DFT results

crystal, symmetry, system, functional, result
orthorhombic NiPtZr2Si4, Cmc2_1, +2.25% biaxial strain in the (001) plane, GGA-PBEsol, mean density of states in a window of roughly ±0.4 eV centred on EF 0.505 states/eV per atom; strain energy 11.19 meV/atom; average of the two in-plane principal stresses (tension taken as positive) 4.931 GPa
tetragonal Ni3PdGe2, P4mm, -, SCAN, mean density of states in a window of roughly ±0.2 eV centred on EF 0.191 states/eV per atom